Simulation summary

r²SCAN predicts that a thin (10-10)-oriented layer of CsY (roughly 8 Å in thickness, outermost Cs sites occupied by Rb) has an electronic DOS in a window of about ±0.2 eV centered on the Fermi energy of 1.552 states/eV per atom.
GGA-PBE gives the (010) facet of PtNiGeSi in Pmc2_1 (5.9 Å thick layer) (remark: doubtful: it includes the strain energy of another functional's geometry) an E_surf of 1.7 J/m^2.
GGA-PBE predicts that a sheet of Ga4Te2SeS in Pm (1 layer) (remark: doubtful) has an E_vac − E_CBM of 4.1 eV.
r²SCAN predicts that a neutral O interstitial in Ti5Al2C3 MAX phase (40-atom host supercell, chemical potentials taken from the elemental phases) (remark: doubtful: it includes the strain energy of another functional's geometry) has an E_f of -3.9 eV.